With r2SCAN, we obtain for cubic copper zirconium selenide Cu4ZrSe4 in P-43m, cubic a volume of 20.8 Å^3/atom. With G0W0 with the Bethe-Salpeter equation (from r2SCAN), we obtain for cubic silver tetracyanoborate in P-43m, cubic a calculated G0W0+BSE optical gap of 5.75 eV, a lowest zero-momentum exciton energy EX (G0W0/BSE) of 5.82 eV and a calculated exciton binding energy Eb accounted for in the optical band gap of 1.94 eV. With HSE06, we obtain for monoclinic TlGe3SbTe5 in Cm, monoclinic a calculated band gap of 0.32 eV. Calculations on a monoclinic SrFeSbO5(1 0 0) slab in C2/c, monoclinic with r2SCAN yield an ionization potential (IP) of 5.41 eV.